Calculated properties

formula; symmetry; case; functional; remark; result
tetragonal ordered ZnS0.5Te0.5; No. 115; -; PBEsol on HSE06 bands with spin–orbit coupling; doubtful; "isotropically averaged electron mobility μ_e at room temperature 494.1 cm² V⁻¹ s⁻¹; mobility of electrons within the basal plane at room temperature 471.5 cm² V⁻¹ s⁻¹; c-axis electron mobility μ_n (300 K) 539.3 cm² V⁻¹ s⁻¹; electron mobility along the stress direction at room temperature 539.3 cm² V⁻¹ s⁻¹; average electron mobility perpendicular to the stress at room temperature 471.5 cm² V⁻¹ s⁻¹; orientation-averaged mobility of holes at room temperature 159.1 cm² V⁻¹ s⁻¹"
cubic LiNbOsSn; No. 216; -; PBEsol on HSE06 bands with spin–orbit coupling; -; "isotropically averaged electron mobility μ_e at room temperature 247.4 cm² V⁻¹ s⁻¹; orientation-averaged mobility of holes at room temperature 131.0 cm² V⁻¹ s⁻¹"
AlBN2; R3m; -; PBEsol on HSE06 bands with spin–orbit coupling; -; "isotropically averaged electron mobility μ_e at room temperature 254.7 cm² V⁻¹ s⁻¹; mobility of electrons within the basal plane at room temperature 222.0 cm² V⁻¹ s⁻¹; c-axis electron mobility μ_n (300 K) 320.1 cm² V⁻¹ s⁻¹"
Y2ScInN4; P4mm; -2% biaxial strain in the (001) plane; PBEsol on HSE06 bands with spin–orbit coupling; doubtful; "isotropically averaged electron mobility μ_e at room temperature 230.4 cm² V⁻¹ s⁻¹; mean electron mobility in the plane of strain at room temperature 345.2 cm² V⁻¹ s⁻¹; μ_n (300 K, normal to strain plane) 0.631 cm² V⁻¹ s⁻¹; orientation-averaged mobility of holes at room temperature 98.69 cm² V⁻¹ s⁻¹; average hole mobility in the strained plane at room temperature 145.6 cm² V⁻¹ s⁻¹; hole mobility perpendicular to the strained plane at room temperature 4.930 cm² V⁻¹ s⁻¹"